DFT results

When a surface Hf atom (bonded to 4 O and H; 0.9 Å below the adsorbate-free surface's top heavy atom) beside intact adsorbed B2H6 on bare monoclinic HfO2(001) (coverage 0.95 per nm²) is calculated with HSE06 ΔSCF on r2SCAN+rVV10 geometries (remark: its lab check passed, but had no case like this; the surface is metastable, as it has a lower form; its calibration, in a metal, may not carry over; at best metastable, as a reacted form is lower; a bond of the surface opens; less sure for a transition metal in a compound), the EB(Hf 4f7/2) (adsorbate-free surface E_vac = 0, calibrated to one experimental line) is 22.47 eV.